First-principles data

CaPd12 [P6/mmm] by r2SCAN -> reflectivity (450 nm) 57 %, reflectivity (550 nm) 59 %, reflectivity (633 nm) 63 %, reflectivity (650 nm) 65 %